Simulation summary

1. Al10WTi (P312): SCAN+rVV10 electronic density of states near the Fermi level (within about 0.4 eV) 0.345 states/eV per atom, near-EF spin polarization -30.76 %
2. ZrW3S7Te (P3m1): rev-vdW-DF2 (remark: doubtful: the average over energy may be far from the value at the Fermi level itself, and can even change the other way) electronic density of states near the Fermi level (within about 0.4 eV) 0.166 states/eV per atom